Q: What does GFN1-xTB (tight binding) give for Ga6P3As2Sb [P-4m2] (remark: without LO-TO splitting)?
A: The top zone-centre optical mode is 323 1/cm.

Task: estimate the PBEsol on HSE06 bands+SOC result for AlB2P2As [I-4m2].
Answer: direction-averaged μe at 300 K 541.7 cm²/Vs, 300 K electron mobility parallel to the basal plane 476.5 cm²/Vs, μe along c at 300 K 672.2 cm²/Vs, 300 K electron mobility averaged within the strain plane 476.5 cm²/Vs and out-of-plane component of the electron mobility μn under in-plane strain (300 K) 672.2 cm²/Vs

Task: estimate the HSE result for CoAsS [Pmn2_1].
Answer: calculated bandgap 0.80 eV
When CoAsS (cobaltite, Pca21) is measured, the band gap is 0.5 eV.

Task: estimate the MACE-MPA-0 (machine-learned potential) result for Zn5S3Te2 [C2].
Answer: atomic volume 23.6 A^3/atom

Task: estimate the MS-B86bl result for YHfCu2 [P4/mmm].
Answer: atomic volume 18.8 A^3/atom

Q: What does r²SCAN+SOC give for MgRuIrGa [F-43m]?
A: The electronic density of states near the Fermi level (within about 0.2 eV) is 0.788 states/eV per atom and the Fermi-surface average of vF is 5.139 10⁵ m/s.

Q: What does LDA give for CoPdPt2Ni4Ge2Si2 [I4mm]?
A: The formation energy from the elements is -0.53 eV atom⁻¹.

Q: What does AM05 give for Ta5NbC4 [P4/m]?
A: The electronic density of states near the Fermi level (within about 0.4 eV) is 0.408 states/eV per atom and the energy relative to the composition-weighted average of Nb3C2 and Ta3C2 in their P4/mbm forms is -0.930 meV atom⁻¹.

Task: estimate the GGA-PBEsol result for BaB2GeO6 [R-3].
Answer: total (electronic + ionic) dielectric constant 10.6

Task: estimate the PET-MAD-S 1.6 (machine-learned potential) result for RbKCl2F2 [Cmcm].
Answer: G_VRH 8.61 GPa, E_Hill 23.08 GPa, maximum zone-centre phonon frequency ω_max of the modelled cell 444.0 1/cm, energy relative to the composition-weighted average of RbClF and KClF in their I4/mmm forms 6.004 meV atom⁻¹, VRH Poisson's ratio 0.340 and vL (polycrystal) 3.587 km/s

Task: estimate the M11-L result for Ca2AuBi [Fm-3m].
Answer: calculated bandgap 0.67 eV

Q: What does r²SCAN give for Na2PbCdCl6 [R3]?
A: The lattice parameter a is 6.990 Å, the c-axis lattice parameter is 18.86 Å, the volumetric mass density is 3.610 g/cm³, the average nearest-neighbor distance ⟨dNN⟩ is 2.691 Å and the average distance from Na to its 6 nearest neighbors is 2.813 Å.

Q: What does r²SCAN give for RbPbSbCl6 [P312] (at 1 GPa)?
A: The volumetric strain is -7.432 %.

Q: What does r²SCAN give for MgZnO2 [P-4m2] (-1.5% biaxial strain in the (001) plane)?
A: The lattice parameter a is 3.182 Å, the c-axis lattice parameter is 9.269 Å, the volumetric mass density is 4.307 g/cm³, the average nearest-neighbor distance ⟨dNN⟩ is 1.963 Å, the shortest Zn–X distance (X in the first shell) is 1.971 Å and the distance from zinc to the furthest atom in its first coordination sphere is 1.977 Å.

Task: estimate the HSE result for Sc8Zr2ZnHg [I4/mmm] (+1% uniaxial strain along [110]).
Answer: electronic density of states near the Fermi level (within about 0.4 eV) 0.953 states/eV per atom, E(ε) − E(0) 0.528 meV atom⁻¹ and uniaxial stress (+ tensile, − compressive) 0.835 GPa

Task: estimate the GGA-PBEsol result for ZnScSe2 [R-3m] (remark: without LO-TO splitting).
Answer: top zone-centre optical mode 277 1/cm